We ran DFT-LDA on LiTiSe2 [P-3m1, no. 164] (lattice fixed to that of LiTiS2) and found that its density of states within about 0.2 eV of the Fermi level is 0.420 states/eV per atom and its mean Fermi velocity is 4.659 10⁵ m/s.
We ran PW91 on Hf2CN [R-3m, no. 166] and found that its density of states within about 0.2 eV of the Fermi level is 0.227 states/eV per atom and its mean Fermi velocity is 8.908 10⁵ m/s.